Simulation summary

With PET-OMat-S (machine-learned potential), we obtain for Zr2Si3C5 [Imm2] (remark: without LO-TO splitting) a highest phonon wavenumber at q = 0 (without LO–TO splitting) of 867 cm^-1.

With DFT-HSE06, we obtain for intermetallic ZrPt2 [Immm] (remark: without LO-TO splitting) a highest phonon wavenumber at q = 0 (without LO–TO splitting) of 165 cm^-1.

Calculations on ScSbO4 [Cmmm] (uniaxial [010] strain of -0.8%) with DFT-r2SCAN (remark: without LO-TO splitting) yield a highest phonon wavenumber at q = 0 (without LO–TO splitting) of 782 cm^-1.

Calculations on intermetallic SrNiAuGa [R3m] with BEEF-vdW (remark: without LO-TO splitting) yield a highest phonon wavenumber at q = 0 (without LO–TO splitting) of 187 cm^-1.

With vdW-DF2, we obtain for Na2YSbO4 [P2/m] (remark: without LO-TO splitting) a highest phonon wavenumber at q = 0 (without LO–TO splitting) of 458 cm^-1.

Calculations on rhodium scandium bromide (RhScBr6) [C2] with rVV10 (remark: without LO-TO splitting) yield a highest phonon wavenumber at q = 0 (without LO–TO splitting) of 257 cm^-1.

With DFT-PBEsol, we obtain for lutetium manganese nickel germanide (Lu2Mn3NiGe4) [C222] (remark: without LO-TO splitting) a highest phonon wavenumber at q = 0 (without LO–TO splitting) of 331 cm^-1.

Calculations on In4GaP3Sb2 [R3m] (at a pressure of 2 GPa) with MACE-MPA-0 (machine-learned potential) (remark: without LO-TO splitting) yield a highest phonon wavenumber at q = 0 (without LO–TO splitting) of 325 cm^-1.